Calculated properties

With PBE0-D3(BJ), we obtain for gaseous AuMe3(PMe3) a shortest Au-C distance, centre to ligand of 2.063 Å, a longest Au-C bond length, centre to ligand of 2.111 Å, a r(Au-P) between the central atom and the ligand of 2.329 Å, an intrinsic atomic orbital partial charge on the central gold of 0.91 e and a Bader charge of the central Au atom of 0.32 e.
With ωB97X-D3(BJ), we obtain for gaseous AuMe3⁺ (doublet, cation of: trimethylgold) a shortest centre–ligand Au–C bond distance of 2.034 Å, a longest Au–C distance from the central atom to a ligand of 2.141 Å, a smallest carbon–gold–carbon angle of 93 degrees and a largest angle subtended at Au by two C atoms of 162 degrees.
Calculations on gaseous AuMe2(PMe3) (name: dimethyl(trimethylphosphine)gold) with ωB97X-D3(BJ) yield a shortest centre–ligand Au–C bond distance of 2.079 Å, a longest Au–C distance from the central atom to a ligand of 2.243 Å, an Au–P separation of 2.312 Å, a C-Au-C bond angle of 93 degrees, a smallest C–Au–P valence angle of 94 degrees and a largest C–Au–P bond angle of 173 degrees.
With ωB97X-D3(BJ), we obtain for gaseous AuMe(C2H4) (name: (ethylene)(methyl)gold) a shortest centre–ligand Au–C bond distance of 2.053 Å, a longest Au–C distance from the central atom to a ligand of 2.242 Å and a C-Au-C2H4 angle of 180 degrees.